Calculated properties

HSE06 hybrid DFT predicts that Ba$_4$YPd$_3$O$_{12}$ (R-3m) has a calculated band gap of 0.0 eV.
HSE06 hybrid DFT gives K3Sc3USe8 (R-3m, no. 166) a calculated band gap of 2.1 eV.
HSE06 hybrid DFT predicts that K$_3$TmOs$_2$O$_9$ (P-3m1) (remark: 4f levels left out) has a calculated band gap of 0.0 eV.
HSE06 hybrid DFT predicts that Na$_2$BiSbS$_4$ (P2/m) has a calculated band gap of 1.7 eV.
HSE06 hybrid DFT predicts that Na$_2$AgBr$_2$Cl (I4/mmm) has a calculated band gap of 3.6 eV.
HSE06 hybrid DFT predicts that LiThRhGe$_2$ (I-4m2) has a calculated band gap of 0.0 eV.
r2SCAN meta-GGA predicts that HoIrGe (Pnma) (remark: 4f levels left out) has a calculated band gap of 0.0 eV.
r2SCAN+rVV10 predicts that C$_{10}$H$_{20}$Br$_2$GeS$_4$ (P2/c) has a calculated band gap of 2.9 eV.